Simulation summary

crystal & symmetry & case & functional & relative energy taking the R$\bar{3}$ atomic ordering with 25% unlike-species pairs as zero [meV per atom] \\
\hline
Mg1 O3 Ti1 & #148 & R$\bar{3}$ atomic arrangement with 62% mixed pairs & rigid-ion Morse (force field) & 104.6 \\
Cd1 O3 Sn1 & #155 & R3 atomic arrangement with 75% mixed pairs & r²SCAN & 45.10 \\